Computed values

reaction MoO2(acac)2* → MoO(acac)2* + O* on Mo(111), acac: acetylacetonate / harmonic transition-state theory on optB88-vdW//rev-vdW-DF2 (remark: the same calculation in rev-vdW-DF2 missed its lab check on barriers; only an estimate, as no saddle converged) / log10 of the forward rate constant in s⁻¹ (200 °C): 7.4 / log10 of the forward rate constant in s⁻¹ (300 °C): 8.4 / log10 of the forward rate constant in s⁻¹ (400 °C): 9.1 / log10 of the backward rate constant in s⁻¹ (300 °C, per site at unit coverages): 1.8 / log10 of the reaction probability per collision from the gas (300 °C): 0.0
InP(110) surface without adsorbates, neutral Cd atom on In's site, A = 1.47 nm² per surface cell / r2SCAN+rVV10 / mean length of the Cd atom's bonds to the host (in the top atomic layer): 2.52 Å / mean length of the Cd atom's bonds to the host (in the second atomic layer): 2.58 Å / mean length of the Cd atom's bonds to the host (in the third atomic layer): 2.56 Å / mean length of the Cd atom's bonds to the host (in the fourth atomic layer): 2.55 Å / mean length of the Cd atom's bonds to the host (in the sixth atomic layer): 2.55 Å
the product complex of the gas-phase ligand exchange Mo((CH3)3CN)2Cl2 + AlH3 → MoH((CH3)3CN)2Cl + AlH2Cl, singlet / PW6B95-D3(BJ)//ωB97X-D3(BJ) (remark: not checked against measurements) / enthalpy at 298 K relative to the separated reactants: -185.5 kJ/mol
perovskite cell of 8 SrTiO$_{3}$ units with co-substitution of 6 Sr by Ca and 6 Ti by Hf, single stress-free SQS, space group P1, pseudocubic axes a ≤ b ≤ c, single-domain response at 0 K and constant strain / GGA-PBEsol (remark: the same calculation in r2SCAN+rVV10 missed its lab check; the perovskite cell's tilts and polarity may come from its cation order; the cell is polar, so this may be a frozen ferroelectric's response; omits the quantum motion that keeps real SrTiO3 non-polar) / lowest principal static permittivity: 27.7 / middle principal static permittivity: 39.0 / highest principal static permittivity: 58.3
ZrO$_{2}$:(Y,W) in the polar Pca2₁ phase, on 6.25% and 3.12% of cation sites respectively, σ = 0, one Zr$_{29}$Y$_{2}$WO$_{64}$ SQS supercell, coherent polarization reversal with polar/spacer layer exchange / HSE06 on r2SCAN+rVV10 geometries / calculated band gap (at the transition state): 4.20 eV
bare hex-La$_{2}$O$_{3}$(0001), ordered monolayer of the thiol C12H26S (R-SH → RS* + H*, R = dodecyl, H* on a surface anion), Γ = 4.99 molecules nm⁻², 2/cell / optB88-vdW on rev-vdW-DF2 geometries (remark: not checked against measurements; includes a rearrangement of the surface) / reaction energy per molecule (from the uncoated surface and the gas, negative if favourable): -1.95 eV
diffusion of the pair of substitutional Cl and a vacancy on Al sites along the coincidence interface of Al3Sc(111) with Ti-terminated TiN(111), commensurate 1:4 interface supercell, rotated 0°, TiN strained -3.4%/-3.4% / r²SCAN (remark: this method missed its lab check; an idealized interface) / segregation energy from the same defect in bulk Al3Sc (negative if bound): -0.01 eV
amorphous In-Ga mixed oxide with a molar In-to-Ga ratio of 1:2, O atom (bonded to 1 In and 2 Ga; 2.91 Å from the defect) (the higher in shift of 2 such) at an O vacancy (charge 0; the missing O was bonded to 1 In and 2 Ga; nearest metals Ga at 1.5 Å, In at 1.5 Å, Ga at 2.5 Å, Ga at 3.3 Å and In at 3.4 Å) / r²SCAN (remark: not checked against measurements; a learned potential made the glass; with the core hole its sign may differ) / initial-state O 1s binding-energy shift (relative to its element's mean in the defect-free film): 0.80 eV / initial-state O 1s binding-energy shift (relative to the same atom without the defect): 0.25 eV
zinc-blende gallium arsenide in F-43m, #216, Ga–Ga defect pair (GaAs–GaAs), charge +1, spin 1/2, about Cs symmetry, nucleus: Ga with 4 Ga at 2.56 to 2.91 Å, part of the defect and with the most spin / PBEsol on HSE06 geometries (remark: the ground state is unsure; the isotropic part lacks core polarization) / isotropic ⁶⁹Ga hyperfine coupling a: -53.0 MHz / axial ⁶⁹Ga hyperfine coupling b (A∥ = a + 2b): 60.4 MHz
nitrogen substituting for oxygen near the interface of amorphous Al$_{2}$O$_{3}$ on amorphous In$_{3}$GaZn$_{2}$O$_{8}$, a-In$_{3}$GaZn$_{2}$O$_{8}$ side, 6.9 Å from interface 1, local coordination 1 Ga + 1 In + 2 Zn / HSE (remark: one site in one model; the glass itself may hold the carrier; includes a wider rearrangement of the stack; not converged with the cell's size; this method missed its lab check) / transition level above valence band of amorphous Al2O3 (+3/-1): 1.62 eV / transition level below conduction band of amorphous Al2O3 (+3/-1): 3.82 eV
Si(001)–Si$_{4}$O$_{5}$N$_{2}$ interface, O atom (bonded to 2 Si at 1.60 to 1.61 Å with an angle of 164°; 3.5 Å from the defect's centre; 0.6 Å into the amorphous Si4O5N2 from the interface) at a Si dangling bond (backed by three Si, a model of the Pb1 centre) with added SH (charge 0; 0.4 Å into the Si from the interface) in a stack / r2SCAN ΔSCF on HSE06 geometries (remark: atoms' shifts narrowly missed their lab check; one small model of the interface) / core-level O 1s binding-energy shift (relative to the mean line inside the amorphous Si4O5N2 without the defect): -0.54 eV
alpha-alumina in R-3c, #167, Al-site Rh (RhAl), charge +2, spin 1, about C1 symmetry, nucleus: O with 1 Rh at 1.84 Å and 3 Al at 1.93 to 2.11 Å, 1.84 Å from the atom with the most spin / PBEsol on HSE06 geometries / isotropic ¹⁷O hyperfine coupling a: -5.60 MHz / axial ¹⁷O hyperfine coupling b (A∥ = a + 2b): -10.8 MHz / quadrupole coupling eQVzz/h of ¹⁷O: -3.06 MHz / net spin on the atom (in its Voronoi cell): 0.290 electrons
gaseous HfEt(NMe2)3, name: tris(dimethylamido)(ethyl)hafnium / binary-encounter-Bethe (BEB) theory on G0W0 levels//ωB97X-D3(BJ) (remark: not checked against measurements) / total electron-impact ionization cross section at 10 eV: 1.24 Å² / total electron-impact ionization cross section at 12 eV: 2.94 Å² / total electron-impact ionization cross section at 15 eV: 6.83 Å² / total electron-impact ionization cross section at 20 eV: 15.3 Å² / total electron-impact ionization cross section at 30 eV: 27.2 Å² / total electron-impact ionization cross section at 50 eV: 36.5 Å²
single Au adatom at a type-A step edge (square microfacet) of Zn(0001) / GGA-PBEsol (remark: the same calculation in r2SCAN+rVV10 missed its lab check on barriers) / hopping barrier on the upper terrace: 0.070 eV / hopping barrier along the step's foot: 0.348 eV / barrier for descending the step by a hop, from its upper edge: 0.052 eV / Ehrlich-Schwoebel barrier by a hop (descent saddle less terrace saddle): -0.137 eV
Si$_{3}$N$_{4}$(0001) (β phase, NH$_{2}$: 6.0 nm⁻², NH: 6.0 nm⁻²), C atom (in a molecule with no bond to the surface; bonded to 3 H and C; one of 2 alike) of intact adsorbed Hf(MeCp)2Me(OMe), 0.67 nm⁻² coverage / r2SCAN ΔSCF on r2SCAN+rVV10 geometries (remark: not checked against measurements) / core-level C 1s binding-energy shift (relative to C bonded to 3 H and C in gaseous Hf(MeCp)2Me(OMe)): -1.32 eV / initial-state part of the C 1s shift (relative to C bonded to 3 H and C in gaseous Hf(MeCp)2Me(OMe)): -0.39 eV / final-state (screening) part of the C 1s shift (relative to C bonded to 3 H and C in gaseous Hf(MeCp)2Me(OMe)): -0.93 eV
GaP (F-43m) with C on 6.25% of the P sites (1.5×10²¹ cm⁻³), periodic array of neutral dopants, at the undoped r2SCAN lattice, no spin-orbit coupling / LAK on r2SCAN geometries (remark: not checked against measurements) / Fermi level below the valence band edge: 0.308 eV / Fermi level below the conduction band edge: 2.553 eV